Calculated properties

PW91 run on dititanium monoxide, (10-10) thin film, approx. thickness 10 Å, Co instead of the outermost Ti finished: magnetic moment = 0.15 μB/atom
PET-OMat-S (machine-learned potential) run on CaF2-type nickel disilicide (111), film thickness 6.2 Å finished: surface energy = 1.14 J/m2
DFT-PBEsol run on In3Ag2 (No. 164) finished: lattice constant a = 4.695 Å, lattice constant c = 5.834 Å, density = 8.354 g/cm³, mean distance to the nearest neighbour = 2.845 Å, shortest distance between two atoms = 2.840 Å
PBE+D3(BJ) run on GeSSe (P3m1), sheet, 2 layers finished: mean distance to the nearest neighbour = 2.478 Å, height between the outermost atoms = 8.754 Å, mean spacing of the layers = 5.846 Å
DFT-PBE run on C2As2Te, 2D slab finished: theoretical band gap = 0.00 eV
DFT-PBE run on muriate of potash (001), film thickness 6.2 Å (remark: doubtful: it includes the strain energy of another functional's geometry) finished: surface energy = 0.17 J/m2 [expt.: surface energy = 0.11 J/m² ((001) face, extrapolated to 0 K, cleavage or contact angle)]
EAM (force field) run on Cu3Ni2Co (No. 47) finished: bulk modulus = 136 GPa
DFT-PBEsol run on NbTa2Ge3Si3 (No. 5) finished: lattice constant a = 4.852 Å, lattice constant b = 8.418 Å, lattice constant c = 6.655 Å, density = 9.249 g/cm³, mean distance to the nearest neighbour = 2.600 Å, β of the conventional cell = 90.13 °
PBE+D3(BJ) run on ordered Zr0.5Ti0.5S2 (No. 164), neutral Ti vacancy defect (Vac_{Ti}), supercell size: 24 atoms finished: mean outward shift of the defect site's first shell of neighbours = 0.006 Å, largest shift of a host atom = 0.093 Å
DFT-PBEsol run on Ge7Si (P3m1), Sb substituting for Ge (site 2 of 7), 1 in 28 finished: lattice constant a = 4.027 Å, lattice constant c = 13.12 Å, mean distance from the doped site to its 4 nearest neighbours = 2.630 Å, change in volume per atom = 2.228 %
DFT-PBE run on B2 cobalt monoaluminide (No. 221), neutral O interstitial defect (O_{i}), supercell size: 32 atoms finished: density of states within about 0.4 eV of the Fermi level = 0.465 states/eV per atom, net spin moment of the cell = 0.003 μB, largest spin moment on one atom = 0.001 μB
DFT-PBE run on cubic SbNa3 (110) (No. 225), film thickness 10.7 Å finished: surface energy = 0.33 J/m2
PBE0 run on SnGeSi2O8 (No. 35), neutral O interstitial (O_{i}), supercell size: 24 atoms finished: theoretical widest gap near the Fermi level = 5.404 eV, theoretical gap between filled and empty levels = 5.404 eV
PW91 run on Sn2Zn4SiGeN8 (No. 1) (remark: doubtful: it includes the strain energy of another functional's geometry) finished: formation energy = -0.21 eV/atom
PBE+D3(BJ) run on HfSeTe (No. 156), 2D slab, 1 ML finished: formation energy = -0.95 eV/atom
PET-MAD-S 1.6 (machine-learned potential) run on TiZrHfN3 (No. 44), neutral N vacancy defect (Vac_{N}) (site 3 of 3), supercell size: 30 atoms, reference: pure elements finished: formation energy = 3.11 eV